DFT results

| Compound | Symmetry | Functional | Remark | Mixing energy relative to ZnInGa and ZnInGe in the C2/m structure [meV atom⁻¹] |
|---|---|---|---|---|
| Zn$_2$In$_2$GaGe | P1, No. 1 | HSE06 | doubtful: the reference from which the result counts may be unsound | -2.907 |